DFT results

[GGA-PBEsol] trigonal Ta2HfSiC4 (P3m1): minimum optical phonon frequency ω_min at the Γ point (imaginary modes negative) = 71.80 cm^-1
[PET-OMat-S (machine-learned potential)] Zr2IrRu3 (R-3m): minimum optical phonon frequency ω_min at the Γ point (imaginary modes negative) = -27.16 cm^-1
[PET-OMat-S (machine-learned potential)] tetragonal Co4AgAl5 (P4/mmm): minimum optical phonon frequency ω_min at the Γ point (imaginary modes negative) = 61.53 cm^-1
[MACE-MPA-0 (machine-learned potential)] hexagonal Nb4ZnC2As (P-6m2): minimum optical phonon frequency ω_min at the Γ point (imaginary modes negative) = 74.83 cm^-1
[GGA-PBEsol] rhombohedral Na3VSSe3 (R3m): minimum optical phonon frequency ω_min at the Γ point (imaginary modes negative) = 26.40 cm^-1, average ε∞ = 2.585, polarization-averaged long-wavelength refractive index = 1.608
[GGA-PBEsol] tetragonal FePd6Cu (P4/mmm): minimum optical phonon frequency ω_min at the Γ point (imaginary modes negative) = 105.5 cm^-1
[GGA-PBEsol] hexagonal Ti3AlN2 (P6_3/mmc): minimum optical phonon frequency ω_min at the Γ point (imaginary modes negative) = 83.91 cm^-1
[rigid-ion Morse (force field)] tetragonal Sr4ZnO5 (I4/m): minimum optical phonon frequency ω_min at the Γ point (imaginary modes negative) = -183.6 cm^-1
[rigid-ion Morse (force field)] CaZnO2 (Pmmn): minimum optical phonon frequency ω_min at the Γ point (imaginary modes negative) = -143.1 cm^-1
[PET-OMat-S (machine-learned potential)] orthorhombic Au4Pt3 (Imm2): minimum optical phonon frequency ω_min at the Γ point (imaginary modes negative) = 31.14 cm^-1
[MACE-MPA-0 (machine-learned potential)] rhombohedral HgIn4Bi4Te (R3m): minimum optical phonon frequency ω_min at the Γ point (imaginary modes negative) = 17.71 cm^-1
[HSE] rhombohedral NaScTe2 (R-3m): minimum optical phonon frequency ω_min at the Γ point (imaginary modes negative) = 91.98 cm^-1
[MACE-MPA-0 (machine-learned potential)] tetragonal Zr3MnPd4 (P4/mmm): minimum optical phonon frequency ω_min at the Γ point (imaginary modes negative) = 54.55 cm^-1
[MACE-MPA-0 (machine-learned potential)] monoclinic MnCo2Pt8 (C2/m): minimum optical phonon frequency ω_min at the Γ point (imaginary modes negative) = 75.43 cm^-1
[PET-OMat-S (machine-learned potential)] β-Mn2V2O7 (C2/m), -2.4% biaxial strain in the (001) plane, other dimensions held: minimum optical phonon frequency ω_min at the Γ point (imaginary modes negative) = 91.88 cm^-1
[GGA-PBEsol] monoclinic Cs2KHTe2O8 (C2/m): minimum optical phonon frequency ω_min at the Γ point (imaginary modes negative) = -173.3 cm^-1, average ε∞ = 2.804, polarization-averaged long-wavelength refractive index = 1.675
[GGA-PBEsol] cubic AgCu4Sn (F-43m): minimum optical phonon frequency ω_min at the Γ point (imaginary modes negative) = 69.09 cm^-1
[r²SCAN] AlB2-type CrB2 (remark: doubtful): minimum optical phonon frequency ω_min at the Γ point (imaginary modes negative) = 423.3 cm^-1
[SevenNet-0 (machine-learned potential)] cubic LiAu2 (Fd-3m): minimum optical phonon frequency ω_min at the Γ point (imaginary modes negative) = 18.82 cm^-1
[HSE06+D3] tetragonal CS2 (P4_2/mnm): minimum optical phonon frequency ω_min at the Γ point (imaginary modes negative) = 37.08 cm^-1
[GGA-PBEsol] tetragonal UNiBi2 (P4/nmm) (remark: not the ground state): minimum optical phonon frequency ω_min at the Γ point (imaginary modes negative) = -29.69 cm^-1
[PET-MAD-S 1.6 (machine-learned potential)] trigonal Hf10Ga6N (P-31m): minimum optical phonon frequency ω_min at the Γ point (imaginary modes negative) = 43.70 cm^-1
[PET-OMat-S (machine-learned potential)] orthorhombic Ag2PbS3 (Cmc2_1): minimum optical phonon frequency ω_min at the Γ point (imaginary modes negative) = 22.39 cm^-1
[MACE-MPA-0 (machine-learned potential)] orthorhombic FeSn2TaO8 (Immm) (remark: not the ground state): minimum optical phonon frequency ω_min at the Γ point (imaginary modes negative) = 68.36 cm^-1
[GFN1-xTB (tight binding)] W3Se4 (R-3): minimum optical phonon frequency ω_min at the Γ point (imaginary modes negative) = 66.34 cm^-1
[SevenNet-l3i5 (machine-learned potential)] orthorhombic Hf4Fe3Rh (Pmmm): minimum optical phonon frequency ω_min at the Γ point (imaginary modes negative) = 54.54 cm^-1
[GGA-PBEsol] rhombohedral NaScS2 (R-3m): minimum optical phonon frequency ω_min at the Γ point (imaginary modes negative) = 142.3 cm^-1, average ε∞ = 6.276, polarization-averaged long-wavelength refractive index = 2.505, birefringence (ne − no) = -0.484
[PET-OMat-S (machine-learned potential)] orthorhombic PtIrCu2Al2 (Fmm2): minimum optical phonon frequency ω_min at the Γ point (imaginary modes negative) = -130.0 cm^-1
[GAM] NaIn2I3 (Immm): minimum optical phonon frequency ω_min at the Γ point (imaginary modes negative) = 24.77 cm^-1, average ε∞ = 4.901, polarization-averaged long-wavelength refractive index = 2.214
[GGA-PBEsol] TiAu3 (Pm-3m): minimum optical phonon frequency ω_min at the Γ point (imaginary modes negative) = 58.79 cm^-1
[EAM (force field)] tetragonal CoNiCu6 (P4/mmm): minimum optical phonon frequency ω_min at the Γ point (imaginary modes negative) = 111.8 cm^-1
[SevenNet-0+D3(BJ) (machine-learned potential)] triclinic Ga4TeSeS2 (P1): minimum optical phonon frequency ω_min at the Γ point (imaginary modes negative) = 37.13 cm^-1